We ran r2SCAN on tetragonal Ga₂AlNAs₂ in I-4m2, #119 and found that its formation enthalpy is -0.30 eV/atom.
When orthorhombic BaHfSn₂O₇ in Imma, #74 is calculated with r2SCAN, the formation enthalpy is -2.51 eV/atom.
We ran PBE on rhombohedral AgMo₃ in R-3m, #166 and found that its formation enthalpy is 0.58 eV/atom.
When monoclinic WV₃Si₂Ge₂ in Pm, #6 is calculated with vdW-DF-cx (remark: doubtful: it includes the strain energy of another functional's geometry), the formation enthalpy is -0.17 eV/atom.
We ran PW91 on Mg2AsI in P3m1 and found that its formation enthalpy is -0.86 eV/atom.
When monoclinic HfWO₄ in P2₁, #4 is calculated with PBE, the formation enthalpy is -2.52 eV/atom.
When V2GeSn in P3m1 is calculated with PBE, the formation enthalpy is 0.56 eV/atom.
We ran PBE on triclinic TaNbS₅ in P1, #1 (remark: doubtful: it includes the strain energy of another functional's geometry) and found that its formation enthalpy is -0.74 eV/atom.
We ran PBEsol on tetragonal BaNbMnP₂ in I-4m2, #119 and found that its formation enthalpy is -0.82 eV/atom.
We ran LDA on rhombohedral BiSbSTe₂ in R3m, #160 and found that its formation enthalpy is -0.26 eV/atom.
We ran LDA on MgCdZn2O4 in Pmm2 and found that its formation enthalpy is -1.89 eV/atom.
When TlCu6VO8 in Imm2 is calculated with PBE+U, the formation enthalpy is -0.72 eV/atom.
When ScAl3N4 in Pm-3m is calculated with PET-OMat-S (machine-learned potential), the formation enthalpy is -1.29 eV/atom.
We ran MACE-MPA-0 (machine-learned potential) on rhombohedral Zn₂InSc₃O₈ in R-3m, #166 and found that its formation enthalpy is -2.70 eV/atom.
We ran PBEsol on rhombohedral ZrRuN₂ in R-3m, #166 and found that its formation enthalpy is -0.91 eV/atom.
When monoclinic MgSnSi₂O₇ in C2, #5 is calculated with r2SCAN, the formation enthalpy is -2.71 eV/atom.
We ran PET-OMat-S (machine-learned potential) on orthorhombic ZrNbTi₂Si₄ in Pmm2, #25 and found that its formation enthalpy is -0.48 eV/atom.
When V3Ni2Si3 in Cmcm is calculated with PBE, the formation enthalpy is -0.51 eV/atom.
As measured, Zn3P2 (P42/nmc) has a formation enthalpy of -159.1 kJ/mol (298 K). When Zn3P2 in Pn-3m is calculated with PBE+rVV10L, the formation enthalpy is 0.01 eV/atom.
We ran LAK on tetragonal Ba₂ZrTaO₆ in P4/mmm, #123 (remark: doubtful: it includes the strain energy of another functional's geometry) and found that its formation enthalpy is -3.42 eV/atom.
When rhombohedral AuAg₂PdIn in R3m, #160 is calculated with r2SCAN+rVV10 (remark: doubtful: it includes the strain energy of another functional's geometry), the formation enthalpy is -0.09 eV/atom.
We ran r2SCAN on PtNiAl3 in P3m1 and found that its formation enthalpy is -0.86 eV/atom.
When hexagonal WMoS₂Se₂ in P-6m2, #187 is calculated with LDA (remark: doubtful: it includes the strain energy of another functional's geometry), the formation enthalpy is -0.87 eV/atom.
When InBNAs in Pmm2 is calculated with PBEsol, the formation enthalpy is -0.09 eV/atom.